Calculated properties

orthorhombic AlZnTa₂ in #38, under biaxial strain of +1% in the (001) plane by r²SCAN → volume per atom 16.4 Å³ per atom
monoclinic Hg₂Mg₃Se₃Te₂ in #8 by GW (G0W0 from PBEsol) → theoretical band gap 1.11 eV
monoclinic AlGaSTe₂ in #9 by PBEsol → S-wave velocity of the polycrystalline material 1.939 km s⁻¹, Debye temperature (elastic) 209.9 K
orthorhombic Zn₄CaSe₄Te in #44 by r²SCAN → static dielectric constant κ 9.6
hexagonal SnCu₃ in #194 by PET-MAD-S 1.6 (machine-learned potential) → lowest zone-centre optic mode frequency (negative when imaginary) 74.74 cm^-1
rhombohedral TlNaSe₂ in #166 by PET-OMat-S (machine-learned potential) → volume per atom 26.4 Å³ per atom
Mg2CdZnSe4 in P-42m by r²SCAN → ΔEf -1.12 eV atom⁻¹
rhombohedral BiInNa₂I₆ in #146 by HSE06 → volume per atom 42.7 Å³ per atom